DFT results

Within PBEsol, ilmenite-type ZnGeO3 [R-3] (+1.2% biaxial strain in the (0001) plane) is found to have a total (electronic + ionic) dielectric constant of 16.

Within r²SCAN, trigonal Sn$_{6}$O [P$\bar{3}$1m] is found to have a lowest q = 0 optical phonon frequency ν$_{opt}$ (minus sign if imaginary) of -163.5 cm-1.

Within PBEsol, TaIr2Cu [I4/mmm] is found to have a Debye temperature from elastic constants of 347.1 K.

rhombohedral ZrHgTe$_{2}$ [R$\bar{3}$m] was studied in PBEsol, where its lowest q = 0 optical phonon frequency ν$_{opt}$ (minus sign if imaginary) equals 34.14 cm-1.

cubic ZrCu$_{4}$Ga [F$\bar{4}$3m] was studied in WC, where its computed band gap equals 0.0 eV.

Within r²SCAN, ZrPdIn [Cmcm] is found to have an electronic DOS in a window of about ±0.2 eV centered on the Fermi energy of 0.587 states/eV per atom, a direction-averaged Drude plasma frequency of 3.749 eV and a mean ρ$_{0}$ × λ over crystal directions of 15.77 10⁻¹⁶ Ω m².

monoclinic ordered Ba$_{0.5}$Sr$_{0.5}$CO$_{3}$ [Pm] was studied in r²SCAN, where its ⟨ε$_{∞}$⟩ equals 2.645 and its isotropically averaged refractive index n(λ → ∞) equals 1.627.

trigonal GaAl$_{5}$N$_{5}$Sb [P3m1] was studied in PET-OMat-S (machine-learned potential), where its lowest q = 0 optical phonon frequency ν$_{opt}$ (minus sign if imaginary) equals 37.36 cm-1.

orthorhombic Hf$_{2}$PdSi$_{2}$ [Immm] was studied in r²SCAN, where its a equals 3.792 Å, its b equals 5.371 Å, its lattice parameter c equals 8.090 Å, its density equals 10.47 g/cm^3, its average distance from each atom to its closest neighbor equals 2.534 Å and its shortest Si–neighbor distance in the first coordination shell equals 2.349 Å.

Within r²SCAN, D022 VNi$_{3}$ (under biaxial strain of -1.5% in the (001) plane) (remark: without LO-TO splitting) is found to have an ω$_{max}$(Γ) of 295 cm-1.

trigonal Cd$_{2}$HgZn$_{3}$S$_{6}$ [P3m1] (under biaxial strain of +1% in the (10$\bar{1}$0) plane) was studied in PET-MAD-S 1.6+D3(BJ) (machine-learned potential), where its strain energy per atom equals 1.394 meV atom⁻¹ and its average in-plane stress (tensile positive) equals 1.005 GPa.

Within r²SCAN, trigonal Ti$_{3}$PtS$_{3}$Se$_{5}$ [P3m1] (remark: doubtful: it includes the strain energy of another functional's geometry) is found to have a formation energy of -1.1 eV/atom.

Cs3AuCl2 [I4/mmm] was studied in PET-MAD-S 1.6+D3(BJ) (machine-learned potential), where its G$_{VRH}$ equals 7.06 GPa, its aggregate Young's modulus Y (VRH) equals 18.21 GPa, its C$_{11}$ equals 24.06 GPa, its C$_{12}$ equals 16.72 GPa, its C$_{13}$ equals 3.09 GPa and its C$_{33}$ equals 36.51 GPa.

alpha-PbO2-type GeO2 [Pbcn] (+3.6% shear strain between [001] and [010]) was studied in HSE06, where its average distance from each atom to its closest neighbor equals 1.857 Å, its shortest Ge–neighbor distance in the first coordination shell equals 1.846 Å and its distance from germanium to the furthest atom in its first coordination sphere equals 1.963 Å.

Within LDA, tetragonal YAsV$_{2}$O$_{8}$ [I$\bar{4}$m2] is found to have an atomic volume of 12 Å3/atom.

Within CAM-B3LYP, monoclinic Li$_{5}$NbO$_{5}$ [C2/m] is found to have an atomic volume of 10 Å3/atom.

Within MACE-MPA-0 (machine-learned potential), orthorhombic Nb$_{2}$CoSi$_{2}$ [Immm] is found to have a lowest q = 0 optical phonon frequency ν$_{opt}$ (minus sign if imaginary) of 116.5 cm-1.

Within r²SCAN, MgHgS2 [R-3m] is found to have an a of 3.943 Å, a lattice parameter c of 21.51 Å, a density of 4.972 g/cm^3, an average distance from each atom to its closest neighbor of 2.387 Å, a shortest Mg–neighbor distance in the first coordination shell of 2.607 Å and a distance from magnesium to the furthest atom in its first coordination sphere of 2.607 Å.

FeCo2Ir6 [P-31m] was studied in optB86b-vdW (remark: not the ground state), where its magnetic moment equals 0.6 μB/atom.

Within PET-OMAD-S (machine-learned potential), tetragonal HgCd$_{2}$S$_{2}$Se [I$\bar{4}$m2] is found to have a formation energy of -0.5 eV/atom.

Within r²SCAN, tetragonal CaZnCuGe$_{2}$ [I$\bar{4}$m2] is found to have an electron-phonon resistivity at 300 K of 11 μΩ cm.

Within HSE06+BSE, zinc-blende BN (-1.5% strain along [111], no Poisson relaxation) is found to have an index of refraction at 589 nm (excitons included) of 2.238. Measurements on unstrained BN (zincblende, F-43m) find a refractive index of 2.117 (visible range).

YScIn2N4 [P4mm] (-1% biaxial strain in the (001) plane) was studied in SevenNet-l3i5+D3(BJ) (machine-learned potential), where its atomic volume equals 13 Å3/atom.

Within r²SCAN+D4, Li2TlPO4 [I-42m] is found to have a total (electronic + ionic) dielectric constant of 13.

rhombohedral GeSn$_{2}$S$_{6}$ [R$\bar{3}$] was studied in HSE06+D3(BJ), where its electron band mass equals 0.38 m0.

Within SOGGA, tetragonal ZrNiCuSi$_{2}$ [I$\bar{4}$m2] is found to have an atomic volume of 14 Å3/atom.

Within LDA, WGe2 [I4/mmm] is found to have an atomic volume of 15 Å3/atom.

tetragonal ScTiNbAu [P4mm] was studied in PET-OMat-S (machine-learned potential) (remark: without LO-TO splitting), where its ω$_{max}$(Γ) equals 240 cm-1.

rhombohedral CaCu$_{4}$P$_{2}$ [R$\bar{3}$m] was studied in r²SCAN, where its a equals 3.994 Å, its lattice parameter c equals 22.37 Å, its density equals 5.743 g/cm^3 and its average distance from each atom to its closest neighbor equals 2.424 Å.

Rb2NaKH4 [Cmmm] was studied in r²SCAN (remark: doubtful), where its hole effective mass (harmonic mean over directions) equals 1.143 m0.

Hg3BeSeTe3 [Pmm2] was studied in PET-OMAD-S (machine-learned potential) (remark: without LO-TO splitting), where its ω$_{max}$(Γ) equals 444 cm-1.

orthorhombic HfNiSi [Pnma] was studied in PET-OMAD-S (machine-learned potential) (remark: without LO-TO splitting), where its ω$_{max}$(Γ) equals 398 cm-1.